Simulation summary

compound & space group & system & method & remark & result & expt. \\
\hline
LaTi0.375Ga0.625O3 & Pnma & random alloy & r²SCAN+U & - & volume per atom 12 Å³/atom & - \\
thortveitite (Sc2Si2O7) & C2/m & neutral Si vacancy, Si-rich & r2SCAN meta-GGA & - & E$_{form}$ 13.7 eV & - \\
Ho$_{2}$Si$_{4}$CN$_{6}$ & P2$_{1}$/c, monoclinic & C on the N site, Wyckoff position 4e at (0.46, 0.71, 0.99) & r²SCAN with HSE06 band edges & - & zero-phonon transition energy for electron capture by the q = 0 defect 2.80 eV; lattice relaxation energy for electron capture by the 0 charge state 0.79 eV; mean phonon energy of the q → q − 1 electron-capture transition with q = 0 68 meV; classical electron capture barrier for charge state 0 1.29 eV; PL peak position for radiative electron capture by the 0 charge state 2.01 eV; emission FWHM at 300 K for electron capture in charge state 0 0.59 eV & - \\
fcc Cu & - & neutral Cu vacancy, Cu-rich & r2SCAN meta-GGA & - & E$_{form}$ 1.2 eV & Cu (fcc, Fm-3m): vacancy formation energy 1.27 eV (quenching) \\
BaMn(CO$_{3}$)$_{2}$ (10-14) surface & R-3, rhombohedral & outermost layer O, subsurface O and O & r²SCAN+U & - & mean of the two principal surface stresses (tension positive) 1.0 N/m & - \\
Cu$_{2}$HfTe$_{3}$ & C2/m, monoclinic & Hf-site Al & r²SCAN with HSE06 band edges & - & acceptor level (0/-1) above E$_{v}$ 0.02 eV; acceptor level (0/-1) below E$_{c}$ 0.53 eV & - \\
InSbS$_{4}$ (011) surface & P2/m, monoclinic & outermost layer a half-occupied layer of Sb, subsurface 2 S & r²SCAN+rVV10 & - & displacement of surface antimony atoms away from the middle of the slab -0.01 Å & - \\
monoclinic HfO$_{2}$ & P2$_{1}$/c, monoclinic & vacant O site neighboring Hf-site Nb & HSE06 hybrid DFT & - & binding energy for Fermi level at the host's own trapped hole's level (energy cost of separating the pair) -0.35 eV; binding energy for E$_{F}$ at midgap (energy cost of separating the pair) -0.35 eV; binding energy for E$_{F}$ at the CBM (energy cost of separating the pair) 0.60 eV; binding energy for neutral pair from neutral constituents (energy cost of separating the pair) 0.62 eV & - \\
Li$_{2}$HfF$_{6}$ & P-31m, trigonal & Li self-interstitial, at the allowed chemical potentials that minimize its formation energy & r²SCAN with HSE06 band edges & - & energy of defect formation with the Fermi level at the gap centre -1.69 eV & - \\
NbS$_{3}$-I (10-2) surface & - & outermost layer S, subsurface a half-occupied layer of S and S, from the bulk band edges & r²SCAN+rVV10 & - & electron affinity (EA) 4.5 eV & - \\
Mg$_{4}$ZnSe$_{5}$ & R3m, rhombohedral & Zn on the Se site, 3a position (0, 0, 0.95), optimal growth conditions for forming this defect & r²SCAN+rVV10 with HSE06 band edges & further charges may be stable & energy of defect formation with the Fermi level at the gap centre 3.19 eV & - \\
LiTiF$_{5}$ & C2/c, monoclinic & Ti-site Ta, at the allowed chemical potentials that minimize its formation energy & r²SCAN with HSE06 band edges & further charges may be stable & defect formation energy ΔH$_{D}$,q (q = +1, E$_{F}$ = E$_{V}$) -4.20 eV; defect formation energy ΔH$_{D}$,q (q = 0, E$_{F}$ = E$_{V}$) 0.39 eV & - \\
Mg5ZrPd6 & Immm & (011) surface, ending in half a plane of Mg over Pd, Mg, Pd, Mg, Pd and Zr & r2SCAN meta-GGA & - & work function φ 3.6 eV & - \\
Ba$_{3}$Ca$_{2}$Si$_{2}$N$_{6}$ & C2/c, monoclinic & Ca-site Cr & r²SCAN with HSE06 band edges & further charges may be stable & emission FWHM at 300 K for electron capture in charge state +2 0.58 eV & - \\
MgBeS$_{2}$ & I-42d, tetragonal & S-site N & r²SCAN with HSE06 band edges & - & no. of unpaired e⁻ (charge +2) 1; no. of unpaired e⁻ (charge +1) 0.00; no. of unpaired e⁻ (charge 0) 1; no. of unpaired e⁻ (charge -1) 0.00 & - \\
Ba$_{5}$Er$_{2}$Al$_{2}$ZrO$_{13}$ (0001) surface & P6$_{3}$/mmc, hexagonal & outermost layer a half-occupied layer of BaO, subsurface Al & r2SCAN meta-GGA & - & displacement of surface barium atoms away from the middle of the slab -0.31 Å; displacement of surface oxygen atoms away from the middle of the slab -0.13 Å & - \\
Nb$_{2}$Ru (11-20) surface & P-3m1, trigonal & outermost layer Nb$_{2}$Ru, subsurface Nb$_{2}$Ru & r2SCAN meta-GGA & - & mean of the two principal surface stresses (tension positive) 3.1 N/m & - \\
TlSbTe$_{2}$ (10-11) surface & R-3m, rhombohedral & outermost layer a half-occupied layer of Tl, subsurface Te & r²SCAN+rVV10 & - & surface energy γ 0.4 J/m^2 & - \\
Nb$_{2}$CS MAX phase (0001) surface & P6$_{3}$/mmc, hexagonal & outermost layer a half-occupied layer of S, subsurface Nb & r2SCAN meta-GGA & - & displacement of surface sulfur atoms away from the middle of the slab -0.13 Å & - \\
C$_{7}$H$_{7}$NO$_{6}$Sr & P-1, triclinic & vacant C site, 2i site at (0.18, 0.68, 0.91) & r²SCAN+rVV10 with HSE06 band edges & - & no. of unpaired e⁻ (charge +1) 1; no. of unpaired e⁻ (charge 0) 0.00 & - \\
monoclinic ZrO$_{2}$ & - & Zr-site Ti neighboring O-site N & PBE0 & N_O–Ti_Zr(+5) may not be converged & transition level (+5/+4) above E$_{v}$ 1.40 eV & - \\
cubic spinel AgIn$_{5}$S$_{8}$ & F-43m, cubic & Ag-site Sr & r²SCAN with HSE06 band edges & - & donor level (+1/0) above E$_{v}$ 0.94 eV; donor level (+1/0) below E$_{c}$ 0.01 eV & - \\
zinc-blende GaAs & F-43m, cubic & As-site S neighboring Ga-site Cu & HSE06 hybrid DFT & shallow levels aren't counted & highest stable charge state 0 e; lowest stable charge state -1 e & - \\
4H-SiC & - & Si-site Sc neighboring C-site F & r2SCAN meta-GGA & - & double donor level (+2/+1) above E$_{v}$ 1.02 eV; donor level (+1/0) above E$_{v}$ 1.25 eV; acceptor level (0/-1) above E$_{v}$ 2.37 eV & - \\